Formula	Space group	Case	Theory	Result
Ru	P63/mmc	solute Al on the (0001) surface, unreconstructed, with the A step (close-packed, with a square microfacet), on the vicinal (01-19) surface with terraces 10.5 Å wide on average, between A and B steps in turn, one Al per 8.1 Å of step, with Al as an adatom on the terrace, in an fcc hollow	DFT (PBEsol)	perpendicular distance d⊥ above the bulk-terminated terrace 1.86 Å; shortest aluminum-ruthenium distance 2.49 Å
cubic Cu	Fm-3m, cubic	solute Al on the (111) surface, stepped (557) surface, unreconstructed, close-packed {100}-faceted steps, 12.4 Å terraces, atomic Al adsorbed at hcp terrace sites 7.6 Å apart parallel to the step	DFT (PBEsol)	perpendicular distance d⊥ above the bulk-terminated terrace 1.82 Å; shortest aluminum-copper distance 2.40 Å